Calculated properties

Within RPBE at r2SCAN's lattice, B on Si's site next to Be on Si's site in 4H-SiC (P63mc) (4H polytype, charge -1, C1 symmetry, local vibrational mode: the 2nd highest of 3, mostly of atoms other than the defect's B and Be, in a phonon gap) (remark: its lab check passed, but had no case like this) is found to have a harmonic wavenumber ν̃ of 709 1/cm. The etch step (*N)2(*NH)Hf(NH2) + HF(g) → (*N)2(*NH)HfF + NH3(g) (HF replacing NH2; Hf in place of the reacting Si atom; the site also has a dative bond to *NH) on β-Si3N4(0001) (NH2: 6.0 nm⁻², NH: 6.0 nm⁻²) (simulation cell of 1.50 nm²) was studied in rev-vdW-DF2//r2SCAN+rVV10 (remark: not checked against measurements), where its E_rxn (non-interacting products minus non-interacting reactants) equals -1.34 eV, its reaction energy before product desorption (relative to isolated reactants) equals -1.76 eV and its energy required to desorb the volatile reaction product equals 0.41 eV. Within G0W0@ωB97X-D3(BJ)//ωB97X-D3(BJ), gaseous SiCl3(iPr-amd) (name: trichloro(N,N'-diisopropylacetamidinato)silane) is found to have an EB of occupied level 13 (numbered from the HOMO, degenerate levels grouped) of 14.0 eV, an EB of occupied level 14 (numbered from the HOMO, degenerate levels grouped) of 14.1 eV, an EB of occupied level 15 (numbered from the HOMO, degenerate levels grouped) of 14.5 eV, an EB of occupied level 16 (numbered from the HOMO, degenerate levels grouped) of 15.0 eV, an EB of occupied level 17 (numbered from the HOMO, degenerate levels grouped) of 15.5 eV and an EB of occupied level 18 (numbered from the HOMO, degenerate levels grouped) of 16.0 eV. Within r²SCAN, the 17 O atoms (those within 4 Å of the defect) at an O vacancy holding two H (charge 0; as two H on metals; the missing O was bonded to 3 Ga; nearest metals Ga at 2.1 Å, Ga at 2.3 Å, Ga at 2.9 Å, Zn at 3.0 Å and Ga at 3.2 Å) in amorphous InGaZnO_x (In/Ga/Zn molar ratio 1/4/1) (remark: not checked against measurements; a learned potential made the glass; includes a lasting rearrangement of the glass) is found to have an initial-state contribution to the mean oxygen 1s binding-energy shift from the same atoms in the absence of the defect of -0.01 eV.